First-principles data

KNiBr3 (P63/mmc); r2SCAN+U+rVV10; first-neighbor distance r(Ni–Br): 2.55 Å; first-neighbor distance r(K–Br): 3.60 Å
Hg3AsSe4Br (P63mc); r2SCAN+rVV10; first-neighbor distance r(As–Se): 2.42 Å; first-neighbor distance r(Hg–Se): 2.58 Å; first-neighbor distance r(Hg–Br): 3.07 Å
Ca3CuAl3 (C2/m); r2SCAN meta-GGA; first-neighbor distance r(Cu–Al): 2.49 Å; NN Al–Al separation: 2.71 Å; first-neighbor distance r(Ca–Cu): 3.09 Å; first-neighbor distance r(Ca–Al): 3.16 Å
Y6BiAs2P3 (C2/m); r2SCAN meta-GGA; first-neighbor distance r(Y–P): 2.79 Å; first-neighbor distance r(Y–As): 2.91 Å; first-neighbor distance r(Y–Bi): 3.04 Å
Bi(TeO3)F (P21/m); r2SCAN meta-GGA; first-neighbor distance r(Te–O): 1.87 Å; first-neighbor distance r(Bi–F): 2.17 Å
Mg2Fe3As (R-3m); r2SCAN meta-GGA; first-neighbor distance r(Fe–As): 2.45 Å; first-neighbor distance r(Mg–Fe): 2.88 Å
La5Si2As (I4/mcm); r2SCAN meta-GGA; NN Si–Si separation: 2.55 Å; first-neighbor distance r(La–Si): 3.13 Å; first-neighbor distance r(La–As): 3.30 Å
Ca2MgAu2In3 (Cm); r2SCAN meta-GGA; first-neighbor distance r(Mg–Au): 2.74 Å; first-neighbor distance r(Au–In): 2.82 Å; first-neighbor distance r(Ca–Au): 3.02 Å
Mg3RhAg2In3 (P-62m); r2SCAN meta-GGA; first-neighbor distance r(Rh–In): 2.74 Å; first-neighbor distance r(Ag–In): 2.85 Å; first-neighbor distance r(Mg–Rh): 2.94 Å
HoBi (Fm-3m); r2SCAN+rVV10; first-neighbor distance r(Ho–Bi): 3.12 Å
ScMg8Au6 (R-3); r2SCAN meta-GGA; first-neighbor distance r(Mg–Au): 2.74 Å; first-neighbor distance r(Sc–Au): 2.80 Å
Fr2KMoF6 (Fm-3m); r2SCAN+U; first-neighbor distance r(Mo–F): 2.07 Å; first-neighbor distance r(K–F): 2.58 Å; first-neighbor distance r(Fr–F): 3.30 Å
Ru6Cu3Sb8 (P-3m1); r2SCAN meta-GGA; first-neighbor distance r(Ru–Sb): 2.55 Å; first-neighbor distance r(Ru–Cu): 2.60 Å
Co3PdTe8 (C2/m); r2SCAN+rVV10; first-neighbor distance r(Co–Te): 2.53 Å; first-neighbor distance r(Pd–Te): 2.67 Å
WRuRhPt (Pmmm); r2SCAN meta-GGA; first-neighbor distance r(Rh–Pt): 2.70 Å; first-neighbor distance r(W–Ru): 2.70 Å
CsMgPO4·6H2O (F-43m); r2SCAN meta-GGA; first-neighbor distance r(H–O): 0.99 Å; first-neighbor distance r(P–O): 1.55 Å; first-neighbor distance r(Mg–O): 2.06 Å; first-neighbor distance r(Cs–O): 3.57 Å
YMgSn (P-62m); r2SCAN meta-GGA; first-neighbor distance r(Mg–Sn): 2.94 Å; first-neighbor distance r(Y–Sn): 3.13 Å
Sr2Zn (Pnma); r2SCAN meta-GGA; first-neighbor distance r(Sr–Zn): 3.31 Å
LaCu2In3 (P6/mmm); r2SCAN meta-GGA; first-neighbor distance r(Cu–In): 2.73 Å; first-neighbor distance r(La–Cu): 3.41 Å
ZrRhAl (P-62m); r2SCAN meta-GGA; first-neighbor distance r(Rh–Al): 2.53 Å; first-neighbor distance r(Zr–Rh): 2.78 Å
FeHfSbO6 (P42nm); r2SCAN+U; first-neighbor distance r(Sb–O): 1.98 Å; first-neighbor distance r(Fe–O): 2.03 Å; first-neighbor distance r(Hf–O): 2.06 Å
In2VO5 (Cmcm); r2SCAN+U; first-neighbor distance r(V–O): 1.83 Å; first-neighbor distance r(In–O): 2.05 Å
Li2BaGeSeS3 (Cm); r2SCAN meta-GGA; first-neighbor distance r(Ge–S): 2.22 Å; first-neighbor distance r(Ge–Se): 2.35 Å; first-neighbor distance r(Li–S): 2.49 Å; first-neighbor distance r(Ba–S): 3.21 Å
Zr3In3Al2 (P-62m); r2SCAN meta-GGA; first-neighbor distance r(Zr–Al): 2.86 Å; first-neighbor distance r(In–Al): 2.95 Å
La2AsS (R-3m); r2SCAN+rVV10; first-neighbor distance r(La–S): 3.00 Å; first-neighbor distance r(La–As): 3.02 Å
TiTa5Nb4 (P4/mmm); r2SCAN meta-GGA; first-neighbor distance r(Ta–Nb): 2.84 Å; first-neighbor distance r(Ti–Ta): 2.87 Å
K3CeU2S6 (C2/m); r2SCAN+rVV10; first-neighbor distance r(U–S): 2.83 Å; first-neighbor distance r(Ce–S): 2.88 Å; first-neighbor distance r(K–S): 3.17 Å
C11H18O4 (P21); r2SCAN+rVV10; first-neighbor distance r(H–O): 0.98 Å; first-neighbor distance r(C–H): 1.08 Å; first-neighbor distance r(C–O): 1.22 Å
V2CTe2 (P-3m1); r2SCAN+rVV10; first-neighbor distance r(V–C): 2.12 Å; first-neighbor distance r(V–Te): 2.70 Å
Li3Ni4O8 (C2/m); r2SCAN+U; first-neighbor distance r(Ni–O): 1.86 Å; first-neighbor distance r(Li–O): 2.07 Å
AgGa2O2(PO4) (C2/c); r2SCAN meta-GGA; first-neighbor distance r(P–O): 1.53 Å; first-neighbor distance r(Ga–O): 1.85 Å; first-neighbor distance r(Ag–O): 2.37 Å
SbXe2F9 (Cc); r2SCAN+rVV10; first-neighbor distance r(Sb–F): 1.89 Å; first-neighbor distance r(Xe–F): 1.94 Å